Calculated properties

a-SiO₂ surface at a coverage of 4.1 OH/nm², band of the Si-O stretch of O bonded to Ru and Si (the lower in wavenumber of 2 such; one mode per cell) at the reacting site after the step O-H* + O-Ru(EtCp)* → (O)2Ru* + EtCpH (earlier: Ru(EtCp)(dmpd) binds at O-H and loses dmpd as Hdmpd; dmpd = 2,4-dimethylpentadienyl), 1.5 nm² cell by rev-vdW-DF2 (remark: one small patch, and a learned potential made the glass; the product may have lower forms) -> mean internuclear distance r of the bonds taking part in the stretch 1.624 Å